## Ag4 Cu1 Rh1 (space group Pmmm, no. 47)
N12 results
volume: 15.6 Å³/atom

## Co1 Ge1 Sn1 (space group F-43m, no. 216)
DFT-LDA results
volume: 16.5 Å³/atom

## Cd1 Cu2 S2 Sn1 Te2 (space group Fmm2, no. 42), pressurized to 0.5 GPa
HSE06 hybrid DFT results
calculated band gap: 0.57 eV

## In2Ga3P5 (space group I-4m2)
optB88-vdW results
remark: doubtful: it includes the strain energy of another functional's geometry
formation energy: -0.32 eV/atom

## In1 P2 Rb3 (space group Ibam, no. 72), using the K₃InP₂ cell parameters
GGA-PBEsol results
lowest optical phonon at the zone centre (negative if imaginary): 47.78 cm⁻¹

## MoPt2-type VPt2 (space group Immm), +2% biaxial strain in the (001) plane, other dimensions held
PET-MAD-S 1.6 (machine-learned potential) results
lowest optical phonon at the zone centre (negative if imaginary): 87.78 cm⁻¹

## Ca1 F6 Li1 Sc1 (space group P3, no. 143)
r2SCAN meta-GGA results
elastic constant C33: 149.1 GPa
elastic constant C44: 62.46 GPa
Poisson's ratio (Hill average): 0.296
longitudinal speed of sound in a polycrystal: 6.605 km/s
transverse speed of sound in a polycrystal: 3.557 km/s
elastic Debye temperature: 539.1 K

## Pt3 S3 Se1 Te2 (space group P3m1, no. 156), under biaxial strain of -1.2% in the (0001) plane
rVV10 results
volume: 21.5 Å³/atom

## As2 Cr1 (space group C2/m, no. 12), uniaxial strain ε = +1.5% along [001]
HSE06 hybrid DFT results
density of states within about 0.2 eV of the Fermi level: 0.111 states/eV per atom
energy relative to the unstrained cell: 2.651 meV/atom
uniaxial stress, positive in tension: 3.972 GPa

## Ba1 Ga4 S4 Se4 Sr1 (space group C222, no. 21), pressurized to 4 GPa
r2SCAN meta-GGA results
calculated smallest direct gap: 2.667 eV

## Cu2 S2 Si1 Te2 Zn1 (space group C2, no. 5)
HSE06 hybrid DFT results
remark: without LO-TO splitting
highest zone-center phonon: 480 cm-1

## Ag1 F2 K1 (space group P6₃/mmc, no. 194), under biaxial strain of +3% in the (11-20) plane
r2SCAN+D3(BJ) results
energy relative to the unstrained cell: 5.233 meV/atom
mean in-plane stress, positive in tension: 1.814 GPa

## H6 Li1 Na2 Rh1 (space group P-3m1, no. 164)
GGA-PBEsol results
static dielectric constant: 6.9

## Ge7 Pb1 Si1 Sn1 (space group Cm, no. 8)
AM05 results
formation energy: 0.10 eV/atom

## Ga1 Ni1 Ru1 Si1 (space group Pmmm, no. 47)
GGA-PBEsol results
lowest optical phonon at the zone centre (negative if imaginary): 107.2 cm⁻¹

## Hf1 Mn1 Rh1 Ti1 (space group P4mm, no. 99)
MACE-MPA-0 (machine-learned potential) results
lowest optical phonon at the zone centre (negative if imaginary): 106.8 cm⁻¹

## N2 O1 Si1 Zr1 (space group Cc, no. 9)
SCAN0 results
calculated smallest direct gap: 5.704 eV

## CsSnH (space group Ama2), +1.5% shear strain between [010] and [100]
GGA-PBEsol results
remark: without LO-TO splitting
highest zone-center phonon: 1522 cm-1

## Ba3SrPb2S8 (space group C2)
HSE06 hybrid DFT results
lowest optical phonon at the zone centre (negative if imaginary): 46.57 cm⁻¹

## Al5 As1 In1 Sb5 (space group P3m1, no. 156), under biaxial strain of +1.5% in the (11-20) plane
HSE06 hybrid DFT results
lowest optical phonon at the zone centre (negative if imaginary): 33.01 cm⁻¹

## In6 Mg1 Zr1 (space group P4/mmm, no. 123)
PET-MAD-S 1.6 (machine-learned potential) results
shear modulus (Hill average): 19.89 GPa
Young's modulus (Hill average): 53.21 GPa
elastic constant C11: 84.02 GPa
elastic constant C12: 46.82 GPa
elastic constant C13: 37.73 GPa
elastic constant C33: 79.70 GPa

## YMoN3 (space group Cmcm)
r2SCAN+SOC results
calculated band gap: 0.94 eV

## B1 O4 V1 (space group I4₁/amd, no. 141)
r2SCAN meta-GGA results
formation energy: -2.34 eV/atom

## C1 F1 O3 Rb1 Sr1 (space group P-6m2, no. 187)
HSE06 hybrid DFT results
calculated band gap: 5.95 eV

## Al1 Fe9 Zn2 (space group P-3m1, no. 164)
HSE06 hybrid DFT results
formation energy: -0.04 eV/atom

## chalcopyrite CuBSe₂ (space group I-42d, no. 122), under biaxial strain of +1.5% in the (001) plane
rVV10 results
volume: 17.9 Å³/atom

## Cl2 I1 N1 Ni3 (space group Pm, no. 6)
TASK results
density of states within about 0.2 eV of the Fermi level: 0.586 states/eV per atom
spin polarisation near the Fermi level: -35.07 %
largest spin moment on one atom: 1.281 μB

## Ag2 Au1 Sb1 Sn2 (space group R-3m, no. 166)
r2SCAN+SOC results
volume: 23.7 Å³/atom

## Cd1 Cl2 F2 Rb2 (space group I4/mmm, no. 139)
r2SCAN meta-GGA results
lattice constant a: 4.585 Å
lattice constant c: 15.81 Å
density: 3.919 g/cm³
mean distance to the nearest neighbour: 2.581 Å
shortest distance from Cd to its first shell of neighbours: 2.293 Å
longest distance from Cd to its first shell of neighbours: 2.558 Å

## Ba1 I1 O6 Rb1 Sr1 (space group R3, no. 146)
r2SCAN meta-GGA results
lowest optical phonon at the zone centre (negative if imaginary): 33.45 cm⁻¹
mean electronic relative permittivity: 2.986
long-wavelength refractive index (mean over directions): 1.728
birefringence (extraordinary less ordinary index): -0.058

## S2 Se4 Sn2 Ti1 (space group P-3m1, no. 164)
r2SCAN meta-GGA results
calculated band gap: 0.39 eV

## Al1 Cd1 Cu1 S3 (space group Cm, no. 8)
HSE06 hybrid DFT results
calculated band gap: 1.96 eV